reaction 1/2 [RhCl(PF3)2]2(g) + 3/2 SiH2Cl2(g) → RhSi(s) + 2 PF3(g) + 1/2 SiCl2(g) + 3 HCl(g) by rev-vdW-DF2 (remark: this method missed its lab check, putting depositions too far uphill) → reaction energy (electronic) 1.54 eV, free energy of reaction, ΔG$_{r}$, at 200 °C and a partial pressure of 1 bar for each gas -1.08 eV, free energy of reaction, ΔG$_{r}$, at 300 °C and a partial pressure of 1 bar for each gas -1.58 eV, free energy of reaction, ΔG$_{r}$, at 400 °C and a partial pressure of 1 bar for each gas -2.07 eV
α-cristobalite SiO$_{2}$(101) slab with a single-silanol surface coverage of 4.9 per nm², ordered monolayer of the silanetriol C11H26O3Si (O-H* + R-Si(OH)3 → O-Si(OH)2R* + H2O, R = undecyl), surface density 4.9 molecules per nm², 2 in each cell by rev-vdW-DF2 (remark: not checked against measurements; the silanes aren't cross-linked) → reaction energy per molecule relative to the uncoated surface and gas-phase molecules (negative = favorable) -1.47 eV, reaction energy per unit area relative to the uncoated surface and gas-phase molecules (negative = favorable) -7.2 eV/nm²